Simulation summary

Calculations on the reaction Ru(dmbd)(CO)3* → Ru(dmbd)(CO)2* + CO* on Ru(0001) precovered with 3.8 NH per nm² (1.59 nm² cell, dmbd: 2,3-dimethylbutadiene) with r2SCAN+rVV10//rev-vdW-DF2 (remark: the same calculation in rev-vdW-DF2 missed its lab check on clean surfaces' barriers; a ligand is bound by another atom than usual) yield an activation energy from the adsorbed reactant of 0.29 eV.
Calculations on the reaction CH3CH2NHCH3* → CH3CHNHCH3* + H* on Co/Si-terminated CoSi2(110) with RPBE//rev-vdW-DF2 yield an activation energy from the adsorbed reactant of 1.23 eV and a transition-state energy relative to the gas-phase reactant of 0.80 eV.